| Formula | Symmetry | Functional | Result |
|---|---|---|---|
| ordered PbSe0.25Te0.75 | #65 | PBEsol | formation energy from the elements -0.4 eV/atom |
| Zr2Co2Cu | Immm | vdW-DF3-opt2 | volume 15 A^3/atom |